DFT results

| Formula | Case | Theory | Remark | Dissociation energy at 0 K [eV] |
|---|---|---|---|---|
| gas-phase dissociation ScH(NHMe)2⁺ (rearranged) → Sc(NHMe)2 + H⁺ | - | ωB97M-V//ωB97X-D3(BJ) | not checked against measurements | 10.13 |
| unimolecular decomposition CHClBr⁻ → Br + CHCl⁻ in vacuum | - | ωB97M-V//ωB97X-D3(BJ) | not checked against measurements | 3.22 |
| gas-phase dissociation HfI(NMe2)2⁻ → Hf(NMe2)2 + I⁻ | - | ωB97M-V//ωB97X-D3(BJ) | not checked against measurements | 1.19 |
| gas-phase dissociation Ru(allyl)I(CO)3⁺ → RuI(CO)3⁺ + allyl | - | ωB97M-V//ωB97X-D3(BJ) | not checked against measurements | 2.53 |
| gas-phase dissociation SiH2(tBu)⁻ → SiH(tBu)⁻ + H | - | ωB97M-V//ωB97X-D3(BJ) | not checked against measurements | 3.36 |
| gas-phase dissociation Te(NH2)(NEtMe)⁻ → Te(NEtMe)⁻ + NH2 | - | ωB97M-V//ωB97X-D3(BJ) | not checked against measurements | 0.86 |
| gas-phase Br atom loss from BBr⁺ to form B⁺ | - | ωB97M-V//ωB97X-D3(BJ) | not checked against measurements | 2.93 |
| gas-phase release of a singly charged hydrogen cation from AlH2(NiPr2)⁺ to form AlH(NiPr2) | - | ωB97M-V//ωB97X-D3(BJ) | not checked against measurements | 9.60 |
| the gas-phase dissociation CH2FCN⁻ (much stretched) → CH2F + CN⁻ | parent molecule: fluoroacetonitrile | ωB97M-V//ωB97X-D3(BJ) | not checked against measurements | 1.06 |
| SiH3⁻ + Co(CO)2 fragmentation channel of gas-phase Co(SiH3)(CO)2⁻ | - | ωB97M-V//ωB97X-D3(BJ) | not checked against measurements; the double hybrid and the other functionals disagree | 2.28 |
| gas-phase dissociation CuMe2⁻ → CuMe⁻ + CH3 | - | ωB97M-V//ωB97X-D3(BJ) | not checked against measurements; the double hybrid and the other functionals disagree | 3.17 |
| unimolecular decomposition AuCl(PF3)⁻ → Cl + Au(PF3)⁻ in vacuum | - | ωB97M-V//ωB97X-D3(BJ) | not checked against measurements | 3.60 |
| fragmentation of gaseous YBr3⁺ to YBr2⁺ and a neutral Br atom | - | ωB97M-V//ωB97X-D3(BJ) | not checked against measurements | 1.28 |
| gas-phase dissociation Ru(C4H6)(CO)2⁺ → Ru(CO)2 + 1,3-C4H6⁺ | ligand: butadiene | ωB97M-V//ωB97X-D3(BJ) | not checked against measurements | 4.46 |
| fragmentation of gas-phase Ir(C2H4)(CO)⁺ to C2H4⁺ and neutral Ir(CO) | - | ωB97M-V//ωB97X-D3(BJ) | not checked against measurements | 4.14 |
| gas-phase dissociation TiCl(OMe)2⁻ → Ti(OMe)2⁻ + Cl | - | ωB97M-V//ωB97X-D3(BJ) | not checked against measurements; a ground state's spin is unsure | 4.94 |
| gas-phase dissociation C6F5⁺ → C6F4 (SMILES Fc1c#cc(F)c(F)c1F) + F⁺ | parent molecule: pentafluorophenyl radical | ωB97M-V//ωB97X-D3(BJ) | not checked against measurements; a ground state's spin is unsure; spin-contaminated | 11.72 |
| gas-phase dissociation AlMe2(hfac)⁺ → AlMe(hfac) + CH3⁺ | hfac: hexafluoroacetylacetonato | ωB97M-V//ωB97X-D3(BJ) | not checked against measurements | 3.53 |
| gas-phase S atom loss from WS⁺ to form W⁺ | - | ωB97M-V//ωB97X-D3(BJ) | not checked against measurements; includes a large, rough spin-orbit shift | 5.03 |
| gas-phase dissociation AlMe2(SiH3)⁻ → AlMe2 + SiH3⁻ | - | ωB97M-V//ωB97X-D3(BJ) | not checked against measurements | 1.99 |
| gas-phase dissociation NMe3⁺ → CH2NMe2⁺ + H | parent molecule: trimethylamine | ωB97M-V//ωB97X-D3(BJ) | not checked against measurements | 1.65 |
| gas-phase dissociation GaCl2(NHtBu)⁻ → GaCl2 + NHtBu⁻ | - | ωB97M-V//ωB97X-D3(BJ) | not checked against measurements | 3.89 |
| gas-phase bond cleavage in SiFClBr⁻ yielding SiFBr + Cl⁻ | - | ωB97M-V//ωB97X-D3(BJ) | not checked against measurements | 2.06 |
| gas-phase dissociation SiMe2I⁻ → SiMeI⁻ + CH3 | - | ωB97M-V//ωB97X-D3(BJ) | not checked against measurements | 3.12 |